formula; system; functional; remark; binding energy Eb of the zinc 2p3/2 level with respect to the vacuum level of the surface without adsorbates (calibrated to one measured line) [eV]
hydroxyl-terminated wurtzite ZnO(0001) with bridging OH at a surface density of 5.6 nm⁻²; "surface Zn atom (bonded to 4 O; 1.3 Å below the adsorbate-free surface's top heavy atom) beside the adsorbed product of the step O-Sn(OMe)3* + H2O → O-Sn(OH)(OMe)2* + MeOH (earlier: Sn(OMe)4 monomer binds at O-H and loses OMe as MeOH), surface coverage 0.92 nm⁻²"; PBEsol ΔSCF on r²SCAN+rVV10 geometries; "its lab check passed, but had no case like this; the slab has an unscreened polarization field; the slab's own field lowers the top's lines by roughly 0.2 eV against the substrate's; its calibration, in a metal, may not carry over; the product may have lower forms"; 1024.67